First-principles data

[HSE06 on r2SCAN geometries] non-crystalline In-Zn oxide of metal composition In:Zn = 1:3, O atom (bonded to 1 In and 3 Zn; 3.34 Å from the defect) at an O vacancy holding two H (charge 0; as two H on metals; the missing O was bonded to 4 Zn; nearest metals Zn at 1.7 Å, Zn at 2.0 Å, Zn at 2.5 Å, Zn at 3.1 Å and Zn at 3.4 Å) (remark: such values missed their lab check; a learned potential made the glass; includes a lasting rearrangement of the glass): quadrupole coupling C_Q of ¹⁷O = 3.34 MHz
[harmonic transition-state theory on rev-vdW-DF2] reaction Rh(acac)(CO)2* → Rh(acac)(CO)* + CO* on Rh(211) precovered with 5.6 CH3 per nm², 1.78 nm² cell, acac: acetylacetonate (remark: this method missed its lab check on clean surfaces' barriers; may be too fast, as any rise to the separated fragments isn't counted): log10 of the forward rate constant in s⁻¹ (200 °C) = 11.7, log10 of the forward rate constant in s⁻¹ (300 °C) = 12.0, log10 of the forward rate constant in s⁻¹ (400 °C) = 12.2, log10 of the reaction probability per collision from the gas (300 °C, if the layer doesn't block it) = 0.0
[r2SCAN+rVV10] one Cl atom on free-standing graphene with a divacancy whose 4 rim atoms each carry one H (remark: the atom probably desorbs more easily than it passes): zero-point correction to the barrier to pass through the sheet from where it lands = 0.02 eV
[rev-vdW-DF2] pristine anatase TiO2(101), ordered monolayer of the carboxylic acid C12H25NO2 (R-COOH → RCOO* + H*, R = 11-aminoundecyl, H* on a surface anion), 1-molecule cell, 2.58 molecules/nm²: number of gauche bonds in the tails = 0 per cell, mean number of bonds to the surface = 2 per molecule, mean bond length from the molecule's O to the surface's Ti = 2.08 Å